Computed values

formula  symmetry  case  theory  calculated band gap E_g [eV]  experiment
BaCl2  -  (001) film, about 9 Å thick  GGA-PBEsol  5.27  -
fluorite-type MgF2  Fm-3m  -  vdW-DF-cx  6.24  MgF2 (P42/mnm): band gap = 12.0 eV